Compound & Space group & Functional & Remark & V/N [Å³ per atom] \\
\hline
CsAgSiC & Ama2 & AM05 & doubtful: it relaxed to a cell whose proportions differ from the given one's by over 8% & 39.1 \\